DFT results

[r2SCAN meta-GGA] CHf₂N (I4₁/amd): electronic density of states near the Fermi level (within about 0.2 eV) = 0.199 states/eV per atom
[GAM] Au3In5Sb (Imm2): electronic density of states near the Fermi level (within about 0.2 eV) = 0.328 states/eV per atom